First-principles data

| Formula | Case | Functional | Remark | Zn 1s binding energy shift in the initial-state approximation, relative to the Zn mean in the pristine film [eV] | ΔE_B(Zn 1s, initial state) with respect to the same site in the defect-free cell [eV] |
|---|---|---|---|---|---|
| InGaZnO₄ (amorphous) | Zn atom (neighbours O at 1.91, 1.91 and 2.06 Å; nearest metal Ga at 3.05 Å; 2.19 Å from the defect) at an O vacancy (charge +2; the missing O was bonded to 1 In and 3 Zn; nearest metals Zn at 2.2 Å, In at 2.2 Å, Zn at 2.4 Å, Zn at 2.5 Å and Zn at 3.3 Å) | r2SCAN meta-GGA | not checked against measurements; a learned potential made the glass; without the cell's charged background, about 0.2 eV higher per unit of positive charge; with the core hole its sign may differ | 1.20 | 1.15 |